Calculated properties

With rev-vdW-DF2, we obtain for the reaction Hf(NH3)CpCl* → Hf(NH3)(Cp)* + Cl* on Hf/N-terminated HfN(100) a Hf-Cl distance in the transition state (breaking bond) of 3.53 Å, a magnitude of the transition state's imaginary frequency (rigid slab) of 66 cm-1, a net Bader charge on the adsorbate in the transition state of -0.31 e and a zero-point correction to the forward barrier of -0.01 eV.
Calculations on CHCHCHCHC adsorbate on Al/Cu-terminated θ-phase CuAl2(101) with rev-vdW-DF2 yield a net Bader charge on the adsorbate of -3.01 e, a work function change on adsorption (one adsorbate per 1.41 nm²) of -0.30 eV and a highest harmonic wavenumber of the adsorbate of 3060 cm-1.
Calculations on the reaction O-AlEt2* + H2O2 → O-AlEt(OEt)* + H2O (oxidant's insertion; following O-H* + AlEt3 → O-AlEt2* + C2H6; the grafted Al is bonded to one O and one OH of the surface) on OH-terminated α-Al2O3(0001) with a bridging-OH coverage of 15.3 per nm² (1.37 nm² cell) with transition-state theory on HSE06-D3(BJ)//r2SCAN+rVV10 (remark: not checked against measurements) yield a log10 of the rate of crossing the barrier in s⁻¹ (from the gas at 1 Torr, per free site, 100 °C) of 1.8, a log10 of the rate of crossing the barrier in s⁻¹ (from the gas at 1 Torr, per free site, 200 °C) of 1.6, a log10 of the rate of crossing the barrier in s⁻¹ (from the gas at 1 Torr, per free site, 300 °C) of 1.6, a log10 of the rate of crossing the barrier in s⁻¹ (from the gas at 1 Torr, per free site, 400 °C) of 1.5, a log10 of the rate constant of crossing the barrier in s⁻¹ (from the adsorbed state, 100 °C) of 3.0 and a log10 of the rate constant of crossing the barrier in s⁻¹ (from the adsorbed state, 200 °C) of 5.0.
With HSE06 (relaxed in HSE06), we obtain for interstitial H in amorphous Sn-Zn oxide (Sn:Zn = 1:1) (155-atom sample no. 4) (remark: a learned potential made the glass; not checked against measurements; the RPA puts such levels lower in energy) a transition level below conduction band (+1/-1, between each charge's most stable site, counting only the hydride at -1) of -1.04 eV and a transition level below conduction band (+1/-1, between each charge's most stable site) of -0.46 eV.
With r2SCAN ΔSCF, we obtain for a Ga atom (neighbours O at 1.94, 1.94, 1.97, 2.00 and 2.26 Å; H at 1.65 Å; nearest metal Ga at 2.89 Å; 1.65 Å from the defect) at interstitial H (charge -1; as H on metal; nearest metals Ga at 1.6 Å, Ga at 1.7 Å, Ga at 2.7 Å, Ga at 3.1 Å and Ga at 3.1 Å) in amorphous In-Ga oxide (In:Ga = 1:5) (remark: not checked against measurements; a learned potential made the glass; usually not the lowest form at this charge; without the cell's charged background, about 0.2 eV higher per unit of positive charge) a core-level Ga 2p binding-energy shift (relative to its element's mean in the defect-free film) of -0.41 eV.
Calculations on the Ge-C pair (Ge_Si–C_Si) in β-silicon nitride (in its lowest form at each charge) with DFT (r2SCAN) (remark: not checked against measurements) yield a lowest principal value of the elastic dipole (positive if it expands the crystal) (charge -2, Fermi level at the valence band top) of -0.9 eV, a middle principal value of the elastic dipole (positive if it expands the crystal) (charge -2, Fermi level at the valence band top) of 0.4 eV and a highest principal value of the elastic dipole (positive if it expands the crystal) (charge -2, Fermi level at the valence band top) of 15.2 eV.
Calculations on interstitial H in amorphous In-Hf-Zn oxide (In:Hf:Zn = 3:1:2) (charge -1, with H bonded to Zn at 1.66 Å, In at 2.03 Å, In at 2.04 Å, and 2.38 Å from the nearest O) with DFT (r2SCAN) (remark: a learned potential made the glass; this method's wavenumbers just missed their lab check) yield a highest harmonic wavenumber of H of 1428 cm-1 and a Bader charge of H of -0.44 e.
With hybrid DFT (HSE06), we obtain for vacant N site near the boundary between Si3N4 and GaN(1-100) (2.5 Å into the amorphous Si3N4 from interface 2, at a site bonded to 3 Si) (remark: one site in one model; one charge is only metastable; the glass itself may hold the carrier; this method missed its lab check; includes rebonding) a vertical level above valence band of GaN (charge +2 to +1) of 2.50 eV, a relaxation energy after the vertical transition (charge +2 to +1) of 1.74 eV and a mass-weighted displacement ΔQ between the charge states (+2/+1) of 4.9 amu^½ Å.
With HSE06 ΔSCF on r2SCAN+rVV10 geometries, we obtain for a P atom (bonded to 3 H, and to Hf of the surface) of intact adsorbed PH3 on aminated monoclinic HfO2(001), with 3.8 bridging NH2 and 3.8 bridging OH per nm² (coverage 0.95 per nm²) (remark: not checked against measurements; the surface is metastable, as it has a lower form) a core-level P 2p3/2 binding-energy shift (relative to P bonded to 3 H in gaseous PH3) of -0.87 eV.
Calculations on an Ir atom occupying a Zr lattice site in monoclinic zirconium dioxide (P21/c, #14) (net spin 1 μB at charge 0 and 0 μB at charge -1) with DD-r2SCAN (remark: such values missed their lab check) yield a vertical emission energy if radiative (electron capture at charge 0) of 2.20 eV and a vertical photoionization energy (electron release from charge -1) of 3.88 eV.
With DFT (LDA), we obtain for polar orthorhombic (Pca21) HfO2 with Tb on 6.25% of the cation sites and compensating vacancies on 1.56% of the O sites (stress-free, one quasi-random Hf30Tb2O63 cell, uniform polarization reversal with oxygen crossing the cation planes, through Pbcm) (remark: not checked against measurements) a switching barrier of 159.4 meV per formula unit, an energy of the reversed state relative to the start, with the dopants left in place of 3.1 meV per formula unit and a spontaneous polarization (half the charge switched along c) of 66.8 μC/cm².
With r2SCAN on HSE06 geometries, we obtain for a Mn atom occupying a Si lattice site in 3C-silicon carbide (3C polytype, charge 0, spin 3/2, about Cs symmetry, nucleus: Si with 4 C at 1.88 to 1.89 Å, 3.09 Å from the atom with the most spin, mean of 2 alike, the higher in isotropic coupling's size of 2 such) a net spin on the atom (in its Voronoi cell) of 0.014 electrons.
With CCSD(T)//ωB97X-D3(BJ), we obtain for the gas-phase dissociative electron attachment e⁻ + CrCpF → CrF + Cp⁻ (remark: not checked against measurements) a thermochemical threshold energy at 0 K of 1.62 eV.
With binary-encounter-Bethe (BEB) theory on Hartree-Fock orbitals with an ωB97M-V threshold, we obtain for gaseous Sc(NH2)(OiPr)2 (name: amidodiisopropoxoscandium) (remark: not checked against measurements) a total electron-impact ionization cross section at 70 eV of 24.4 Å², a total electron-impact ionization cross section at 100 eV of 24.2 Å², a total electron-impact ionization cross section at 200 eV of 19.7 Å², a total electron-impact ionization cross section at 500 eV of 11.8 Å² and a total electron-impact ionization cross section at 1000 eV of 7.20 Å².
Calculations on an In atom (bonded to 6 O; to 5 O without the defect; 2.85 Å from the defect) at interstitial H (charge -1; as a hydroxyl; nearest metals Ga at 2.6 Å, Ga at 2.7 Å, In at 2.9 Å, Ga at 3.0 Å and Ga at 3.4 Å) in amorphous InGaZnO4 (a-InGaZnO4) with DFT (r2SCAN) (remark: not checked against measurements; a learned potential made the glass; metals trap two of the electrons, and in HSE06 such forms are almost never as stable as charge +1; includes a lasting rearrangement of the glass; without the cell's charged background, about 0.2 eV higher per unit of positive charge; with the core hole its sign may differ) yield an initial-state In 1s binding-energy shift (relative to its element's mean in the defect-free film) of 0.37 eV and an initial-state In 1s binding-energy shift (relative to the same atom without the defect) of 0.12 eV.
Calculations on an O atom (bonded to 2 In and 1 Ga at 1.80 to 2.18 Å) in amorphous oxide of In and Ga in the atomic ratio 1:1 (defect-free, quenched sample 6) with HSE06 on r2SCAN geometries (remark: such values missed their lab check; a learned potential made the glass) yield a quadrupole coupling C_Q of ¹⁷O of 5.67 MHz.
Calculations on the gas-phase dissociation CoCp(CO)(thf)⁺ → CoCp(CO) + THF⁺ (thf: tetrahydrofuran) with ωB97M-V//ωB97X-D3(BJ) (remark: not checked against measurements) yield a dissociation energy at 0 K of 3.95 eV.
With ωB97M-V/C-PCM//B3LYP-D4, we obtain for Hf–O bond cleavage by F⁻ in the hafnium silicate cluster model Hf(OSiH3)2(OH)-OSiH3 in aqueous solution (3 further explicit waters, etchant at 1 mol/L, a path on which the metal first binds the new group) (remark: this method missed its lab check; includes the metal's uptake of water; the metal may hold too few waters; forms with a further bridge, which can be much lower, were left out) a Gibbs energy of the product complex relative to the separated reactants (25 °C) of -84.0 kJ/mol.
With LAK on r2SCAN geometries, we obtain for an In atom (bonded to 6 O; 3.06 Å from the defect) at interstitial H (charge -1; as a hydroxyl; nearest metals Zn at 2.4 Å, Zn at 2.5 Å, In at 2.9 Å, Zn at 3.0 Å and In at 3.1 Å) in amorphous oxide of In and Zn in the atomic ratio 1:2 (remark: such values missed their lab check, which had only other elements; a learned potential made the glass; it may ionize in a larger cell; metals trap two of the electrons, and in HSE06 such forms are almost never as stable as charge +1; includes a lasting rearrangement of the glass) a quadrupole coupling C_Q of ¹¹⁵In of 143 MHz.
Calculations on a Tc atom occupying an Al lattice site in wurtzite aluminum nitride (net spin 2 μB at charge +2 and 1 μB at charge +1) with DFT (r2SCAN) (remark: such energies were too low in their lab check) yield a vertical emission energy if radiative (electron capture at charge +2) of 2.73 eV, a vertical photoionization energy (electron release from charge +1) of 4.06 eV, a vertical emission energy if radiative (hole capture at charge +1) of 0.85 eV and a vertical photoionization energy (hole release from charge +2) of 2.17 eV.
With r2SCAN+rVV10, we obtain for the ligand transfer F* + Ga(NMe2)3 → NMe2* + GaF(NMe2)2, which hands NMe2 to a top Ga atom (originally bonded to 3 F and 2 O) on F-terminated β-Ga2O3(010) (11.6 F/nm²) (1.37 nm² cell) (remark: not checked against measurements; the surface is metastable, as it has a lower form) an adsorption energy before reaction (negative if bound) of -3.93 eV, a reaction energy (from the separated reactants to the separated products) of -1.21 eV, a reaction energy (from the separated reactants to the adsorbed products, before desorption) of -3.82 eV and a desorption energy of the gaseous product of 2.61 eV.
Calculations on wurtzite GaN co-doped with Sr (25% of cation sites) and Zr (25% of cation sites) (stress-free, one quasi-random Ga24Sr12Zr12N48 cell, uniform polarization reversal through the layered hexagonal structure) with HSE06 on r2SCAN+rVV10 geometries (remark: not checked against measurements) yield a switching barrier of 196.2 meV per formula unit.
With PBEsol on r2SCAN+rVV10 geometries, we obtain for a zero-bias MIM junction of FE ZrO2(001) (Pca2_1) with W(110) on both sides (8 cation planes thick, bcc W strained to fit the film, abrupt single-domain model, polarization counted from cubic fluorite, with 1/2 O added and 1/2 H added for each outermost cation at its top interface) (remark: not checked against measurements) a difference between the polarities in the two interfaces' mean electron barrier (polarized up minus down) of -0.18 eV and an energy difference between the polarities (polarized up minus down) of 0.09 J/m².
With hybrid DFT (HSE06), we obtain for a C atom occupying an Al lattice site in rhombohedral aluminium fluoride (remark: a charge may not be stable; an unsure finite-size correction; the host's gap may be too narrow; this method missed its lab check) a transition level above valence band (-4/-5) of 10.46 eV and a transition level below conduction band (-4/-5) of 0.08 eV.
Calculations on a single P adatom on monolayer WS2 with DFT-PBEsol (remark: not checked against measurements) yield an adsorption energy from the free atom (negative if bound) of -0.834 eV.
Calculations on one impact of a neutral 50 eV Ar atom on low-cristobalite SiO2(101) bearing 4.9 OCH3/nm² (incident along the normal, on a line that passes 2.00 Å from H 1.9 Å above the top and 1.51 Å from H 0.6 Å above the top, slab at 0 K) with r2SCAN molecular dynamics (remark: the slab is thin for this impact; one trajectory, not a mean) yield a greatest depth of the Ar (below the host's highest atom, negative above it) of 5.29 Å.
With DFT (r2SCAN), we obtain for an O atom (neighbours Ga at 1.92 Å (which has 5 O), In at 2.06 Å (5 O), In at 2.19 Å (5 O); 2.34 Å from the defect) at interstitial H (charge -1; as H on metal; nearest metals Zn at 1.6 Å, In at 1.9 Å, Zn at 2.4 Å, Zn at 2.5 Å and Ga at 2.9 Å) in a-InGaZnO (In:Ga:Zn = 2:1:3) (remark: such values missed their lab check; a learned potential made the glass; usually not the lowest form at this charge) a quadrupole coupling C_Q of ¹⁷O of 5.85 MHz and a field-gradient asymmetry η of 0.37.
With LC-ωPBE-D3(BJ)/SMD//B3LYP-D4, we obtain for the aqueous cleavage of the Ga-O bond of GaF2(H2O)-OGa(OH)2(H2O) (a cluster model of Ga2O3) by HF (3 further explicit waters, etchant at 1 mol/L, a path on which the metal first binds the new group) (remark: this method missed its lab check; includes the metal's uptake of water; the metal may hold too few waters; forms with a further bridge, which can be much lower, were left out) a Gibbs energy of the reactant complex relative to the separated reactants (25 °C) of -17.8 kJ/mol, a Gibbs energy of the first transition state relative to the separated reactants (Ga-F forms and H transfer, 25 °C) of 3.5 kJ/mol and a Gibbs energy of the intermediate relative to the separated reactants (with the bond whole and a new group other than water on the metal, 25 °C) of -33.7 kJ/mol.
Calculations on an O atom (neighbours Ga at 1.89 Å (which has 4 O), Ga at 1.98 Å (4 O), Ga at 1.98 Å (4 O), In at 2.57 Å (5 O); 2.51 Å from the defect) at an O vacancy (charge +2; the missing O was bonded to 2 In and 1 Ga; nearest metals Ga at 2.2 Å, In at 2.5 Å, In at 2.6 Å, Ga at 3.1 Å and In at 3.4 Å) in amorphous In-Ga-Zn oxide (In:Ga:Zn = 1:4:1) (1 eV broadening, energy scale calibrated to ZnO's measured peak) with LAK with a full core hole on r2SCAN geometries (remark: such values missed their lab check; a learned potential made the glass) yield an onset of the O K-edge absorption (where the cross-section reaches 0.25 Mb) of 532.88 eV, a centroid of the O K-edge absorption (over 528 to 548 eV) of 538.28 eV, a peak energy of the O K-edge absorption (1st of 2 peaks) of 535.2 eV and a peak energy of the O K-edge absorption (2nd of 2 peaks) of 538.1 eV.
Calculations on an O atom (neighbours Ga at 1.93 Å (which has 5 O), In at 2.16 Å (5 O), In at 2.20 Å (6 O), In at 2.25 Å (5 O); 2.39 Å from the defect) at an O vacancy holding one H (charge +1; as H on metal; the missing O was bonded to 2 In and 2 Ga; nearest metals Ga at 2.0 Å, In at 2.0 Å, In at 2.2 Å, Ga at 2.5 Å and Ga at 3.7 Å) in amorphous oxide of In and Ga in the atomic ratio 2:1 with HSE06 ΔSCF on r2SCAN geometries (remark: not checked against measurements; a learned potential made the glass; without the cell's charged background, about 0.2 eV higher per unit of positive charge) yield a core-level O 1s binding-energy shift (relative to its element's mean in the defect-free film) of 0.46 eV.
Calculations on the prereaction complex for the ligand exchange Mo(CH3)3F3(g) + Al(CH3)3(g) → Mo(CH3)4F2(g) + Al(CH3)2F(g) (singlet) with ωB97X-D3(BJ) yield an entropy at 298 K and 1 bar relative to the separated reactants of -172.6 J/(mol K) and a total Hirshfeld charge on the first reactant's atoms of 0.31 e.
With r2SCAN+rVV10, we obtain for a 6-atom Co cluster on bare IrO2(110) (unreacted with the surface) (remark: this method missed its lab check; may include a change of the surface itself; the thin slab distorts) an energy of the heaped or upright form less the flat-lying form of 0.38 eV.